Compound & Case & Method & Remark & Harmonic O–H stretch wavenumber [cm-1] & O-H bond length [Å] & H Bader charge [e] \\
\hline
H at an interstitial site in amorphous In-Ga oxide (In:Ga = 1:5 at. ratio) & charge +1, as a hydroxyl whose O is bonded to Ga at 1.87 Å, Ga at 2.06 Å, with the next O 1.96 Å from H & DFT-r2SCAN & a learned potential made the glass; this method's wavenumbers just missed their lab check & 3584 & 0.972 & 0.60 \\
interstitial hydrogen in low-density amorphous InGaZnO$_{4}$ (4.75 g/cm³) & charge -1, as a hydroxyl whose O is bonded to In at 2.08 Å, In at 2.18 Å, with the next O 1.97 Å from H & DFT-r2SCAN & a learned potential made the glass; this method's wavenumbers just missed their lab check & 3494 & 0.977 & 0.61 \\
H at an interstitial site in amorphous Ga-Zn oxide (Ga:Zn = 1:2 at. ratio) & charge +1, as a hydroxyl whose O is bonded to Zn at 1.95 Å, Zn at 2.01 Å, Zn at 2.08 Å, with the next O 2.47 Å from H & DFT-r2SCAN & a learned potential made the glass; this method's wavenumbers just missed their lab check & 3716 & 0.968 & 0.60 \\
H at an interstitial site in amorphous In-Ga oxide (In:Ga = 1:2 at. ratio) & charge -1, as a hydroxyl whose O is bonded to Ga at 1.93 Å, In at 2.28 Å, with the next O 1.67 Å from H & DFT-r2SCAN & a learned potential made the glass; this method's wavenumbers just missed their lab check & 2991 & 1.003 & 0.62 \\
H interstitial in 4:1:1 (In:Ga:Zn) amorphous In-Ga-Zn oxide & charge +1, as a hydroxyl whose O is bonded to In at 2.12 Å, In at 2.20 Å, In at 2.38 Å, with the next O 1.95 Å from H & DFT-r2SCAN & a learned potential made the glass; this method's wavenumbers just missed their lab check & 3368 & 0.984 & 0.62 \\
interstitial H in amorphous In-Ga oxide (In:Ga = 2:1) & charge -1, as a hydroxyl whose O is bonded to Ga at 2.03 Å, In at 2.13 Å, In at 2.31 Å, with the next O 1.35 Å from H & DFT-r2SCAN & a learned potential made the glass; this method's wavenumbers just missed their lab check & 1958 & 1.063 & 0.64 \\
H interstitial in 1:3:2 (In:Ga:Zn) amorphous In-Ga-Zn oxide & charge +1, as a hydroxyl whose O is bonded to Ga at 1.99 Å, Ga at 2.00 Å, In at 2.44 Å, with the next O 2.67 Å from H & DFT-r2SCAN & a learned potential made the glass; this method's wavenumbers just missed their lab check & 3691 & 0.970 & 0.59 \\
interstitial H in amorphous In-Ga-Zn oxide (In:Ga:Zn = 4:2:3) & charge +1, as a hydroxyl whose O is bonded to In at 2.15 Å, In at 2.34 Å, In at 2.52 Å, with the next O 2.08 Å from H & DFT-r2SCAN & a learned potential made the glass; this method's wavenumbers just missed their lab check & 3520 & 0.978 & 0.60 \\
H interstitial in 3:1:1 (In:Ga:Zn) amorphous In-Ga-Zn oxide & charge +1, as a hydroxyl whose O is bonded to In at 2.10 Å, In at 2.11 Å, In at 2.25 Å, with the next O 1.72 Å from H & DFT-r2SCAN & a learned potential made the glass; this method's wavenumbers just missed their lab check & 3220 & 0.991 & 0.62 \\
H interstitial in 3:2:1 (In:Ga:Zn) amorphous In-Ga-Zn oxide & charge -1, as a hydroxyl whose O is bonded to Zn at 2.06 Å, Ga at 2.11 Å, In at 2.49 Å, with the next O 1.96 Å from H & DFT-r2SCAN & a learned potential made the glass; this method's wavenumbers just missed their lab check & 3608 & 0.970 & 0.57 \\
H interstitial in 1:2:1 (In:Ga:Zn) amorphous In-Ga-Zn oxide & charge -1, as a hydroxyl whose O is bonded to In at 2.26 Å, Zn at 2.34 Å, Zn at 2.42 Å, In at 2.64 Å, with the next O 2.55 Å from H & DFT-r2SCAN & a learned potential made the glass; this method's wavenumbers just missed their lab check & 3649 & 0.968 & 0.52 \\
H interstitial in 1:3:6 (In:Ga:Zn) amorphous In-Ga-Zn oxide & charge -1, as a hydroxyl whose O is bonded to Zn at 2.02 Å, In at 2.20 Å, In at 2.26 Å, with the next O 1.61 Å from H & DFT-r2SCAN & a learned potential made the glass; this method's wavenumbers just missed their lab check & 2948 & 1.002 & 0.61 \\
H interstitial in 3:1:2 (In:Ga:Zn) amorphous In-Ga-Zn oxide & charge +1, as a hydroxyl whose O is bonded to In at 2.14 Å, In at 2.31 Å, In at 2.46 Å, with the next O 2.04 Å from H & DFT-r2SCAN & a learned potential made the glass; this method's wavenumbers just missed their lab check & 3514 & 0.977 & 0.59 \\
interstitial H in amorphous In-Zn oxide (In:Zn = 2:1) & charge +1, as a hydroxyl whose O is bonded to Zn at 2.05 Å, In at 2.21 Å, Zn at 2.30 Å, with the next O 1.73 Å from H & DFT-r2SCAN & a learned potential made the glass; this method's wavenumbers just missed their lab check & 3115 & 0.996 & 0.61 \\
H interstitial in 5:1:3 (In:Ga:Zn) amorphous In-Ga-Zn oxide & charge -1, as a hydroxyl whose O is bonded to Zn at 2.05 Å, In at 2.15 Å, In at 2.21 Å, with the next O 1.73 Å from H & DFT-r2SCAN & a learned potential made the glass; this method's wavenumbers just missed their lab check & 3079 & 0.995 & 0.59 \\
H interstitial in 2:3:1 (In:Ga:Zn) amorphous In-Ga-Zn oxide & charge +1, as a hydroxyl whose O is bonded to In at 2.20 Å, In at 2.24 Å, In at 2.26 Å, with the next O 1.9 Å from H & DFT-r2SCAN & a learned potential made the glass; this method's wavenumbers just missed their lab check & 3447 & 0.980 & 0.60 \\
interstitial H in amorphous In-Zn oxide (In:Zn = 1:2) & charge -1, as a hydroxyl whose O is bonded to Zn at 1.97 Å, Zn at 2.19 Å, with the next O 1.9 Å from H & DFT-r2SCAN & a learned potential made the glass; this method's wavenumbers just missed their lab check & 3495 & 0.976 & 0.57 \\
H interstitial in 1:1:4 (In:Ga:Zn) amorphous In-Ga-Zn oxide & charge +1, as a hydroxyl whose O is bonded to Zn at 1.98 Å, In at 2.06 Å, with the next O 1.71 Å from H & DFT-r2SCAN & a learned potential made the glass; this method's wavenumbers just missed their lab check & 3268 & 0.985 & 0.60 \\
interstitial H in amorphous Sn-Zn oxide (Sn:Zn = 1:1) & charge +1, as a hydroxyl whose O is bonded to Zn at 2.03 Å, Sn at 2.12 Å, with the next O 2.31 Å from H & DFT-r2SCAN & a learned potential made the glass; this method's wavenumbers just missed their lab check & 3691 & 0.969 & 0.57 \\
interstitial H in amorphous In-Ga oxide (In:Ga = 3:1) & charge +1, as a hydroxyl whose O is bonded to In at 2.13 Å, In at 2.27 Å, In at 2.30 Å, with the next O 1.68 Å from H & DFT-r2SCAN & a learned potential made the glass; this method's wavenumbers just missed their lab check & 2996 & 1.003 & 0.63 \\
H at an interstitial site in amorphous In-Zn oxide (In:Zn = 5:1 at. ratio) & charge +1, as a hydroxyl whose O is bonded to In at 2.14 Å, In at 2.22 Å, In at 2.33 Å, with the next O 1.68 Å from H & DFT-r2SCAN & a learned potential made the glass; this method's wavenumbers just missed their lab check & 2997 & 1.001 & 0.61 \\
H interstitial in 5:1:6 (In:Ga:Zn) amorphous In-Ga-Zn oxide & charge -1, as a hydroxyl whose O is bonded to In at 2.23 Å, Zn at 2.29 Å, In at 2.34 Å, with the next O 1.93 Å from H & DFT-r2SCAN & a learned potential made the glass; this method's wavenumbers just missed their lab check & 3446 & 0.981 & 0.60 \\
H interstitial in 1:4:1 (In:Ga:Zn) amorphous In-Ga-Zn oxide & charge +1, as a hydroxyl whose O is bonded to Ga at 1.84 Å, Zn at 1.93 Å, with the next O 1.61 Å from H & DFT-r2SCAN & a learned potential made the glass; this method's wavenumbers just missed their lab check & 3056 & 0.993 & 0.64 \\
H at an interstitial site in amorphous Ga-Zn oxide (Ga:Zn = 1:1 at. ratio) & charge -1, as a hydroxyl whose O is bonded to Zn at 1.99 Å, Zn at 2.01 Å, Zn at 2.18 Å, with the next O 1.64 Å from H & DFT-r2SCAN & a learned potential made the glass; this method's wavenumbers just missed their lab check & 3158 & 0.992 & 0.61 \\